Simulation summary

[r²SCAN+D3(BJ)] HfMoAs (space group P31m), neutral O_i, 27-atom cell, μi = μi(pure element): formation energy = -1.61 eV
[r²SCAN+D3(BJ)] B5PAs2Sb2 (space group Imm2), neutral O_i, 50-atom cell, μi = μi(pure element): formation energy = -1.72 eV
[LDA] CdSn3Se4 (space group R-3m), neutral Cd_Sn (site 2 of 2), 32-atom cell, μi = μi(pure element) (remark: doubtful: it includes the strain energy of another functional's geometry): formation energy = 0.26 eV
[rev-vdW-DF2] HfNb5C4 (space group P-1), neutral V_C (next to 2 Hf and 4 Nb), 30-atom cell, μi = μi(pure element) (remark: doubtful: it includes the strain energy of another functional's geometry): formation energy = 1.93 eV
[HSE06] Na3GaI4 (space group I4/mmm), neutral V_Na (site 1 of 2), 32-atom cell, μi = μi(pure element) (remark: doubtful: it includes the strain energy of another functional's geometry): formation energy = 2.86 eV
[PBEsol] Au7In6Sb2 (space group P-3m1), neutral V_In (site 3 of 3), 45-atom cell, μi = μi(pure element): formation energy = 1.09 eV
[HSE06] Ti2Ta2Ru3Cu (space group R3m), neutral Ti vacancy (next to 3 Cu and 5 Ru), 32-atom cell, from the pure elements (remark: doubtful: it includes the strain energy of another functional's geometry): formation energy = 2.21 eV
[PET-OMat-S (machine-learned potential)] Pb5CdSe3Te3 (space group P1), neutral Se_Te (next to 1 Cd and 5 Pb), 24-atom cell, μi = μi(pure element): formation energy = -0.28 eV
[PBEsol] Zr4N3 (space group C2/m), neutral V_N (site 2 of 2), supercell of 42 atoms, under zirconium-rich conditions: formation energy = 0.07 eV
[MS0] Sr7In3O2 (space group P2/m), neutral In vacancy (next to 12 Sr), 24-atom cell, from the pure elements (remark: doubtful: it includes the strain energy of another functional's geometry): formation energy = 2.54 eV
[r2SCAN] BaInTeO6 (space group P312), neutral V_O, 27-atom cell, μi = μi(pure element): formation energy = -0.99 eV
[PBEsol] Ti6VSb2 (space group P-62m), neutral Vac_Ti (13-fold site), 27-atom cell, μi = μi(pure element): formation energy = 2.36 eV
[HSE06] Au8Cu (space group I4/mmm), neutral Cu-on-Au antisite (next to 10 Au and 2 Cu), 27-atom cell, Cu-rich (remark: doubtful: it includes the strain energy of another functional's geometry): formation energy = -0.12 eV
[N12] Ba2Pd4SnSb3 (space group P-4m2), neutral V_Sb (5-fold site), 30-atom cell, μi = μi(pure element) (remark: doubtful: it includes the strain energy of another functional's geometry): formation energy = 2.30 eV
[LDA] CdZn6Se7 (space group R3m), neutral V_Se (site 6 of 7), 42-atom cell, μi = μi(pure element) (remark: doubtful: it includes the strain energy of another functional's geometry): formation energy = 3.86 eV
[r²SCAN+SOC] CuGaSnSe4 (space group I-4), neutral Cu-on-Ga antisite, 35-atom cell, from the pure elements (remark: doubtful: it includes the strain energy of another functional's geometry): formation energy = 1.81 eV